First-principles data

GGA-PBEsol gives TiNiGe half-Heusler a long-wavelength refractive index (mean over directions) of 4.657 and a birefringence (extraordinary less ordinary index) of 0.000.
GGA-PBEsol predicts that MgGa2GeN4 (space group I-4) has a long-wavelength refractive index (mean over directions) of 2.362.
GGA-PBEsol gives YScInN3 (space group P3m1) a long-wavelength refractive index (mean over directions) of 3.069.
GGA-PBEsol predicts that C (carbon) (space group Fd-3m) ((001) plane strained biaxially by +2%) has a long-wavelength refractive index (mean over directions) of 2.436 and a birefringence (extraordinary less ordinary index) of -0.058. In the lab, unstrained C (diamond, Fd-3m) shows a refractive index of 2.4 (293 K). In the lab, unstrained C (graphite, P63/mmc) shows a size of the birefringence of 0.5 (single crystal).